First-principles data

* vinyltrimethylsilane adsorbed on α-cristobalite SiO2(101) with 4.9 single silanols per nm², coverage 0.61 per nm², intact: r²SCAN+rVV10 shortest nonbonded distance from adsorbate C to surface H 2.18 Å, largest change in Si-C bond length on adsorption 0.012 Å
* CoCp2 adsorbed on amorphous InGaZnO4 with 6.9 OH per nm², coverage 0.86 per nm², intact: r²SCAN+rVV10 (remark: the gap nearly closes, so it's sensitive to the cell and method; one small patch, and a learned potential made the glass; the surface is metastable, as it has a lower form) shortest nonbonded distance from adsorbate C to surface H 2.27 Å, largest change in Co-C bond length on adsorption -0.088 Å, largest change in C-C bond length on adsorption 0.035 Å
* hexafluorobutadiene adsorbed on TiN(111), with a full layer of NH in the places of the next N, coverage 1.08 per nm², intact: r²SCAN+rVV10 (remark: an idealized termination) shortest nonbonded distance from adsorbate C to surface H 2.63 Å
* Mo(NtBu)2(NMe2)2 adsorbed on Si(100)-(2×1), with one H on each dimer atom, coverage 0.42 per nm², intact: r²SCAN+rVV10 shortest nonbonded distance from adsorbate C to surface H 2.81 Å